When the reaction H3PO4 + Si(OH)3(OP(O)(OH)2) → P(O)(OH)2(OP(O)(OH)2) + Si(OH)4 in water (in pure water, 1 M undissociated molecules, continuum solvation only) is calculated with PBE0-D3(BJ)/SMD//B3LYP-D4 (remark: checked against only a few measurements), the Gibbs energy of reaction at 25 °C is 19.0 kJ/mol.